Computed values

[r2SCAN] Ge1 Mn1 Os2 (space group Fm-3m): largest atomic moment = 3.21 μB, magnetisation = 0.00 T, size of the spin polarisation at Fermi level = 0.0 %, lead of parallel spins over the best other order = -39 meV per magnetic atom